DFT results

Sc4IrCu2Al in R-3m
functional: r2SCAN
principal component of the electric field gradient at the copper site: 0.08 ×10²¹ V/m²
EFG asymmetry (Cu): 0.00
unsigned quadrupole coupling constant (QCC) of Cu: 0.442 MHz
highest Cu NQR frequency: 0.221 MHz
principal component of the electric field gradient at the aluminum site: -0.84 ×10²¹ V/m²
EFG asymmetry (Al): 0.00

Pb2O3 in P2_1/c
functional: r2SCAN
band gap pressure coefficient: 19.3 meV/GPa
calculated ∂E_g/∂(ln V): -1.49 eV
calculated slope of the minimum direct gap vs. ln(V/V_0): -0.56 eV
bulk modulus −V(∂P/∂V): 77.5 GPa